Si2GeP4 (P21/m); optB86b-vdW (remark: doubtful: it includes the strain energy of another functional's geometry); ΔH_mix relative to Si3P4 (P63/m) and Ge3P4 (P63/m): 6.393 meV atom⁻¹